First-principles data

compound	case	functional	remark	segregation energy from a substitutional site in bulk Rh (negative if bound) [eV]
Sn segregated at the Σ9 (221)[1-10] symmetric tilt grain boundary in fcc Rh	Rh substitutional site, 3.6 Å off the boundary plane, 1 solute/0.87 nm²	r²SCAN	this method missed its lab check	-0.14